At the RPBE on rescaled r2SCAN geometries level, a freestanding 1.07 nm (001) film of TiSi2 in #70 (axes chosen so that a < b < c, 5-atomic-layer slab, ordered fluorine overlayer on the upper surface, coverage 5.1 atoms nm⁻², 300 K, current in the [100] direction) (remark: not checked against measurements; for the clean film: functionals differ widely on its moments) shows a ballistic conductance relative to the clean film along the same crystal direction of 0.836. According to RPBE on rescaled r2SCAN geometries, a freestanding 0.72 nm (0001) film of TaN in #187 (conduction along [1-100] at 300 K, ordered array of 6.7 chlorine adatoms per nm² on the upper face of 5 atomic layers ending in tantalum on both sides) (remark: not checked against measurements; a slightly lower magnetic state may exist; the adsorbed atoms are so close that they probably repel and overlap; for the clean film: functionals differ widely on its moments) has a ballistic conductance relative to the clean film along the same crystal direction of 0.561. At the r²SCAN level, a freestanding 0.78 nm (001) film of MoSi2 in #139 (6 atomic planes, both sides ending in Si 1.29 Å above the adjacent Mo plane as cut, ordered O overlayer adsorbed on the upper side at 9.7 atoms nm⁻², current in the [110] direction at 300 K) (remark: not checked against measurements; partly reconstructed from the ideal cut; for the clean film: very sensitive to the Fermi level) shows a ballistic conductance relative to the clean film along the same crystal direction of 0.849. At the r²SCAN level, a freestanding 0.68 nm (110) film of Ir in #225 (5-atomic-layer slab, ordered O adsorption on the top side at a coverage of 9.5 × 10¹⁴ atoms/cm², conduction along [1-10] at 300 K) (remark: not checked against measurements; for the clean film: magnetic here, unlike the bulk, perhaps spuriously; for the clean film: functionals differ widely on its moments) shows a ballistic conductance relative to the clean film along the same crystal direction of 0.794. At the RPBE on rescaled r2SCAN geometries level, a freestanding 1.76 nm (111) film of Rh in #225 (8-atomic-layer slab, ordered O adsorption on the top side at a coverage of 8 × 10¹⁴ atoms/cm², conduction along [1-21] at 300 K) (remark: not checked against measurements; functionals differ widely on its moments; for the clean film: the relaxation wasn't fully converged) shows a ballistic conductance relative to the clean film along the same crystal direction of 0.904.